When a Si vacancy with added 3 H near the interface of HfO2 on Si(001) (3.1 Å into the Si from interface 1, the upper (001) face of Si against HfO2) is calculated with HSE06 (remark: one site in one model; includes a wider rearrangement of the stack; its rebonding leaves an atom further out short of a bond; not checked against measurements), the energy released on binding 3 free H atoms, EF = E_VBM of Si is 7.25 eV and the Eb relative to 3 isolated H atoms (Eb > 0 if bound), EF at midgap of Si is 8.10 eV.

When a Ga vacancy with added 3 H near the interface of amorphous SiO2 on amorphous InGaZnO4 (2.6 Å into the amorphous InGaZnO4 from interface 1) is calculated with HISS (remark: one site in one model; the defect moves or rebonds away from this site; includes a wider rearrangement of the stack; an unsure charge correction; the passivant doesn't stay bonded at the defect; not checked against measurements), the passivation energy gain relative to 3 free H atoms (positive = bound), for the Fermi level at EV in a-InGaZnO4 is 17.37 eV.